r²SCAN gives an O vacancy with added NH near the interface of amorphous HfO2 on amorphous In2O3 (5.4 Å into the amorphous HfO2 from interface 1) (remark: one site in one model; a metastable level in HSE06; the passivant doesn't stay bonded at the defect; includes a wider rearrangement of the stack; an unsure charge correction; its depth differs with its charge; the same calculation in HSE06 missed its lab check) a (+6/+5) charge transition level above the a-In2O3 VBM of 0.78 eV, a (+5/+4) charge transition level above the a-In2O3 VBM of 0.30 eV and a (+4/+3) charge transition level above the a-In2O3 VBM of 0.81 eV.